First-principles data

DFT (r2SCAN) run on TaRh2 in Pnma finished: zz component of the Ta electric-field-gradient tensor in its principal axis system = 10.6 ×10²¹ V/m², η of the EFG at Ta = 0.11, Ta quadrupolar coupling constant CQ (absolute value) = 810 MHz, frequency of the uppermost Ta NQR line = 173 MHz
r2SCAN shifted to the HSE06 gap run on Zn4MnS5 in P3m1 finished: direct optical absorption onset E_onset at 1 μm⁻¹ = 3.56 eV, theoretical absorption onset relative to the band gap = 0.48 eV, direct optical absorption onset E_onset at 10 μm⁻¹ = 3.91 eV, direct optical absorption coefficient α at λ = 589 nm = 0.00 per μm, ideal PCE at 0.5 μm absorber thickness (direct transitions only) = 1.5 %